Compound	Space group	Functional	Real part of the relative permittivity at 633 nm	Im(ε) at 633 nm
La3Ni2PdSn3	P-62m, hexagonal	DFT (r2SCAN)	3.3	22